DFT results

| crystal | space group | method | remark | result |
|---|---|---|---|---|
| (121)-oriented Co4Ir surface | I4/m | DFT (r2SCAN) | on (121), O next to Co, H to Ir | DFT-r2SCAN energy of side-by-side H2O dissociation products -0.96 eV |
| (001)-oriented K2PdS2 surface | Immm | DFT (r2SCAN) | - | surface formation energy 0.4 J/m2 |